Simulation summary

Compound	Symmetry	Case	Functional	Remark	Result	experiment
W4Mn3	R-3m	at the lattice parameters of W4Mo3	DFT-r2SCAN	-	mean nearest-neighbor separation 2.695 angstrom; mean distance between the manganese site and the 8 closest atoms 2.744 angstrom	-
MgAg2SiS2Se2	C2	-	DFT-HSE06	-	theoretical electronic band gap 2.22 eV	-
Pb4HgTe5	I4/mmm	+2% biaxial strain in the (001) plane, other dimensions held	GFN1-xTB (tight binding)	-	strain energy 18.96 meV per atom; average in-plane stress (σ_xx + σ_yy)/2 (tensile > 0) 4.921 GPa	-
Pd2BiTe3	P-3m1	-	HISS	-	mean atomic volume 25.2 A^3/atom	-
Mg4ZnS5	R-3m	-	DFT-PBEsol	-	mean atomic volume 17.0 A^3/atom	-
PdGeS2Se	C2/m	(010) biaxial strain, ε = +0.75%	r2SCAN+rVV10	-	cell length a 14.43 angstrom; cell length b 3.497 angstrom; lattice parameter c 9.433 angstrom; mass density 4.714 g cm⁻³; mean nearest-neighbor separation 2.286 angstrom; shortest Se–X distance (X in the first shell) 2.381 angstrom	-
Ta2Se3	P2_1/m	(001) biaxial strain, ε = +3%	DFT-PBEsol	-	mean atomic volume 20.1 A^3/atom	-
ZnAlPSe	R3m	-	r2SCAN+SOC	-	average electron effective mass 0.36 m_0	-
Ti2GaAl3	R-3m	at the lattice parameters of Hf2GaAl3	DFT-HSE06	-	theoretical electronic band gap 0.00 eV	-
Bi5SiS5	C2/m	-	DFT-PBEsol	-	reflectance R at λ = 589 nm 60.82 %; n at 589 nm 3.974; k at 589 nm 3.979; n at 193 nm 1.120; k at 193 nm 1.337	-
NbCo	R-3m	-	DFT-r2SCAN	-	theoretical electronic band gap 0.00 eV	-
Fe2Pd3Pt2Ni	Amm2	uniaxial strain ε = -4.5% along [010]	DFT-r2SCAN	-	theoretical electronic band gap 0.00 eV	-
Pb2Cd2SnSe5	C2/m	-	DFT-r2SCAN	-	hole conductivity effective mass (directional harmonic mean) 0.241 m_0	-
hexagonal Al4SiC4	-	-	DFT-PBEsol	-	formation energy -0.10 eV atom⁻¹	-
Sb4N6O	Pnnm	-	DFT-r2SCAN	-	mean atomic volume 21.4 A^3/atom	-
Sn3S2Se4	P3m1	-	PBEsol+D3(BJ)	-	hole conductivity effective mass (directional harmonic mean) 0.587 m_0	-
Pb5S2Se2Te	C2/m	-	DFT-r2SCAN	doubtful	average electron effective mass 0.17 m_0	-
FeNi2Al3	P4/mmm	-	PET-OMat-S (machine-learned potential)	-	mean atomic volume 11.9 A^3/atom	-
LuTaN2	P63/mmc	-	DFT-PBEsol	-	elastic constant C33 544.9 GPa; elastic constant C44 201.1 GPa; ν_H 0.217; polycrystalline longitudinal elastic wave velocity v_l 6.193 km s⁻¹; transverse sound velocity v_t of the polycrystalline aggregate 3.724 km s⁻¹; Debye temperature derived from elastic moduli 545.0 K	-
CuTa3Nb2Ru6	P4mm	-	DFT-r2SCAN	-	theoretical electronic band gap 0.00 eV	-
ilmenite-type LiNbO3	R-3	uniaxial strain ∥ [1-100]: +2.25%, transverse dimensions constant	mBEEF	-	theoretical minimum direct band gap 4.398 eV	unstrained LiNbO3 (R3c): smallest direct gap 4.3 eV (single crystal, 298 K, direct transition)
Li2SiWO6	R-3	R-3 ordering, 0% unlike pairs	DFT-r2SCAN	-	total energy with respect to the R3-ordered phase 185.8 meV per atom	-
Cd4HgTe2Se3	Cm	-1.5% biaxial strain in the (100) plane	DFT-r2SCAN	-	largest Hg–ligand distance in the first coordination shell 2.700 angstrom; out-of-plane strain ε_⊥ for the (100) orientation 1.417 %	-
Hf2V3Rh	R-3m	-	DFT-HSE06	-	mean atomic volume 16.0 A^3/atom	-